First-principles data

According to rSCAN, Fe3Co2Mn (No. 164) (remark: doubtful: it includes the strain energy of another functional's geometry) has an alloy formation enthalpy from the Pm-3m parent compounds CoFe and MnFe of -41.51 meV/atom.